DFT results

Crystal	Space group	Case	Method	Remark	Result
intermetallic MoRu2Ni2	I4mm	+1.5% [001]/[110] shear strain	PBEsol	-	DOS within ~0.2 eV of E_F 1.177 states/eV per atom; E_strain 1.609 meV per atom; shear stress σ_s 2.724 GPa
Ba2MgCaSe4 (barium magnesium calcium selenide)	P2/m	-	r²SCAN	-	mean bond length between the Mg site and its 6 nearest neighbours 2.917 Å
Pt4Pd4ZnAg	C2/m	-	PBEsol	-	formation energy per atom -0.11 eV atom⁻¹
BaPbS2 (barium lead sulfide)	Pm	-	r²SCAN	without LO-TO splitting	ω_max(Γ) 199 cm^-1
intermetallic Ta2V3	Fmmm	at 4 GPa	GAM	-	average volume per atom 15.3 Å³/atom
Ti2Mo2GeSi	P4mm	-	MACE-MPA-0 (machine-learned potential)	-	softest optical mode frequency at q = 0 (negative if unstable) 115.5 cm^-1
Be2Pb2PAs3	C2	-	PBEsol+D3(BJ)	-	DOS within ~0.4 eV of E_F 0.077 states/eV per atom
Mg2NiZn	Fm-3m	-	PBEsol	without LO-TO splitting	ω_max(Γ) 287 cm^-1
Ti5VAu2	P-4m2	-	PBEsol	-	elastic modulus C33 312.2 GPa; elastic modulus C44 77.07 GPa; ν (Hill average) 0.273; polycrystalline P-wave velocity 5.527 km/s; isotropic aggregate V_S 3.090 km/s; elastic Debye temperature θ_D 409.7 K
Rb2MnCl5Br	I4mm	-	MACE-MPA-0 (machine-learned potential)	-	formation energy per atom -1.53 eV atom⁻¹
VIrO4	Cmmm	on the lattice of RuIrO4	AM05	-	total magnetic moment per atom 0.12 μ_B/atom
In3AlAs3Sb	Pmm2	-	PET-MAD-S 1.6 (machine-learned potential)	-	average volume per atom 28.3 Å³/atom